Compound & Space group & Theory & Result \\
\hline
BaAgBi3 & Pmn21 & r2SCAN+rVV10 & barium 5d density of states at the Fermi energy per eV per barium atom 0.28; silver 4d density of states at the Fermi energy per eV per silver atom 0.062; bismuth 6s density of states at the Fermi energy per eV per bismuth atom 0.032; bismuth 6p density of states at the Fermi energy per eV per bismuth atom 0.53 \\
Ca2ScMgO (calcium scandium magnesium oxide) & P4/mmm, no. 123 & r2SCAN & calcium 3d density of states at the Fermi energy per eV per calcium atom 0.54; scandium 3d density of states at the Fermi energy per eV per scandium atom 0.55; oxygen 2p density of states at the Fermi energy per eV per oxygen atom 0.010 \\
Y4SiTeS2 & P2/m & r2SCAN & yttrium 4d density of states at the Fermi energy per eV per yttrium atom 0.51; silicon 3p density of states at the Fermi energy per eV per silicon atom 0.13; tellurium 5s density of states at the Fermi energy per eV per tellurium atom 0.002; tellurium 5p density of states at the Fermi energy per eV per tellurium atom 0.076; sulfur 3p density of states at the Fermi energy per eV per sulfur atom 0.056 \\
Pr2Co2I & P63/mmc & r2SCAN+rVV10 & praseodymium 5d density of states at the Fermi energy per eV per praseodymium atom 0.69; cobalt 3d density of states at the Fermi energy per eV per cobalt atom 0.53; iodine 5p density of states at the Fermi energy per eV per iodine atom 0.032 \\
BaAgIn2Sn intermetallic & I4mm, no. 107 & r2SCAN & barium 5d density of states at the Fermi energy per eV per barium atom 0.25; silver 4d density of states at the Fermi energy per eV per silver atom 0.032; indium 5s density of states at the Fermi energy per eV per indium atom 0.059; indium 5p density of states at the Fermi energy per eV per indium atom 0.23; tin 5s density of states at the Fermi energy per eV per tin atom 0.008; tin 5p density of states at the Fermi energy per eV per tin atom 0.20 \\
Ba6PdSb2 & P-62m & r2SCAN+rVV10 & barium 5d density of states at the Fermi energy per eV per barium atom 0.96; palladium 4d density of states at the Fermi energy per eV per palladium atom 0.16; antimony 5s density of states at the Fermi energy per eV per antimony atom 0.019; antimony 5p density of states at the Fermi energy per eV per antimony atom 0.16 \\
Ca3Pd3Cu2 intermetallic & Cmcm, no. 63 & r2SCAN & calcium 3d density of states at the Fermi energy per eV per calcium atom 0.28; palladium 4d density of states at the Fermi energy per eV per palladium atom 0.13; copper 3d density of states at the Fermi energy per eV per copper atom 0.083 \\
SrMgIn6 intermetallic & P4/mmm, no. 123 & r2SCAN & strontium 4d density of states at the Fermi energy per eV per strontium atom 0.31; indium 5s density of states at the Fermi energy per eV per indium atom 0.097; indium 5p density of states at the Fermi energy per eV per indium atom 0.28 \\
La4P3Se & Cmmm, no. 65 & r2SCAN+rVV10 & lanthanum 5d density of states at the Fermi energy per eV per lanthanum atom 0.37; lanthanum 4f density of states at the Fermi energy per eV per lanthanum atom 0.050; phosphorus 3p density of states at the Fermi energy per eV per phosphorus atom 0.061; selenium 4p density of states at the Fermi energy per eV per selenium atom 0.040 \\
Y3Ru2Ga9 intermetallic & Immm, no. 71 & r2SCAN & yttrium 4d density of states at the Fermi energy per eV per yttrium atom 0.29; ruthenium 4d density of states at the Fermi energy per eV per ruthenium atom 0.81; gallium 4s density of states at the Fermi energy per eV per gallium atom 0.019; gallium 4p density of states at the Fermi energy per eV per gallium atom 0.17 \\
Sr2RuTaO6 (strontium ruthenium tantalum oxide) & Fm-3m, no. 225 & r2SCAN & strontium 4d density of states at the Fermi energy per eV per strontium atom 0.035; ruthenium 4d density of states at the Fermi energy per eV per ruthenium atom 2.28; tantalum 5d density of states at the Fermi energy per eV per tantalum atom 0.050; oxygen 2p density of states at the Fermi energy per eV per oxygen atom 0.13 \\
Y2FeIr4Ge3 (yttrium iron iridium germanide) & P-4m2, no. 115 & r2SCAN & yttrium 4d density of states at the Fermi energy per eV per yttrium atom 0.65; iron 3d density of states at the Fermi energy per eV per iron atom 0.52; iridium 5d density of states at the Fermi energy per eV per iridium atom 0.33; germanium 4s density of states at the Fermi energy per eV per germanium atom 0.038; germanium 4p density of states at the Fermi energy per eV per germanium atom 0.33 \\
Mg3Pt3In2 intermetallic & P6_3/mcm, no. 193 & r2SCAN & platinum 5d density of states at the Fermi energy per eV per platinum atom 0.19; indium 5s density of states at the Fermi energy per eV per indium atom 0.096; indium 5p density of states at the Fermi energy per eV per indium atom 0.37 \\
Fe10Al6B (iron aluminum boride) & P-31m, no. 162 & r2SCAN & iron 3d density of states at the Fermi energy per eV per iron atom 0.73; aluminum 3p density of states at the Fermi energy per eV per aluminum atom 0.17; boron 2p density of states at the Fermi energy per eV per boron atom 0.23 \\
La6ScZn5 intermetallic & Cmmm, no. 65 & r2SCAN & lanthanum 5d density of states at the Fermi energy per eV per lanthanum atom 1.20; lanthanum 4f density of states at the Fermi energy per eV per lanthanum atom 0.12; scandium 3d density of states at the Fermi energy per eV per scandium atom 0.91; zinc 3d density of states at the Fermi energy per eV per zinc atom 0.017 \\
Zr2Rh5In intermetallic & Pbam, no. 55 & r2SCAN & zirconium 4d density of states at the Fermi energy per eV per zirconium atom 0.20; rhodium 4d density of states at the Fermi energy per eV per rhodium atom 0.74; indium 5s density of states at the Fermi energy per eV per indium atom 0.021; indium 5p density of states at the Fermi energy per eV per indium atom 0.21 \\